First-principles data

Q: What does RPBE//rev-vdW-DF2 give for adsorbed HI on Al/Ni-terminated NiAl(110) (remark: the same calculation in rev-vdW-DF2 missed its lab check; some starts fell apart, so it may be short-lived)?
A: The adsorption energy ΔE_ads (exothermic negative) is 0.03 eV.